## VMoS4 [Pm]
r2SCAN+D3(BJ) results
remark: without LO-TO splitting
highest phonon wavenumber at q = 0 (without LO–TO splitting): 420 cm⁻¹

## IrIn2 [C2/m]
PBEsol results
density of states N(E) averaged over approximately E<sub>F</sub> ± 0.2 eV: 0.432 states/eV per atom
Voigt–Reuss–Hill shear modulus: 36.97 GPa
modulus of elasticity (Hill average): 99.78 GPa
Poisson's ratio (Voigt–Reuss–Hill average): 0.349
aggregate compressional wave velocity V<sub>P</sub>: 3.680 km/s
polycrystalline shear wave velocity: 1.770 km/s

## HgZn<sub>3</sub>S<sub>2</sub>Te<sub>2</sub> [R3m]
Stillinger-Weber (force field) results
bulk modulus B<sub>0</sub>: 87 GPa

## MnFe2Si [Fm-3m], +1.6% biaxial strain in the (110) plane
HSE06 results
remark: doubtful
total energy per atom referenced to zero strain: -93.28 meV/atom
average in-plane normal stress (+ tensile, − compressive): -6.361 GPa

## CsCdP [P4/nmm]
PBEsol results
C<sub>13</sub>: 12.29 GPa
C<sub>33</sub>: 23.41 GPa
C<sub>44</sub>: 13.00 GPa
Poisson's ratio (Voigt–Reuss–Hill average): 0.206
aggregate compressional wave velocity V<sub>P</sub>: 2.870 km/s
polycrystalline shear wave velocity: 1.746 km/s

## SrTa<sub>2</sub>SO<sub>5</sub> [Cm]
HSE06 results
remark: doubtful
electron effective mass: 1.78 m_e

## Mg5Se4Te [R3m]
r2SCANh results
computed E<sub>g</sub>: 2.64 eV

## CdPb<sub>3</sub>Se<sub>2</sub>STe [Cm], in the unit cell of CdHg<sub>3</sub>Se<sub>2</sub>STe
PBEsol results
remark: without LO-TO splitting
highest phonon wavenumber at q = 0 (without LO–TO splitting): 243 cm⁻¹